Task: estimate the r2SCAN meta-GGA result for cubic SrTiO3 (Pm-3m) doped with Nb on 12.5% of the Ti sites (2.1×10²¹ cm⁻³) (periodic array of neutral dopants, at the undoped r2SCAN lattice, site symmetry m-3m) (remark: not checked against measurements; forms that distort the whole host were lower).
Answer: average bond length around Nb 1.962 Å, Nb offset from the regular lattice position 0.00 Å and mean nearest-neighbour distance at the substitution site in the pristine host 1.953 Å